Computed values

According to PBEsol, Si: the Si(001) surface with 1 B, 1 Cl and 4 H added, structure 9fb676 has an energy from the start of -3.40 eV.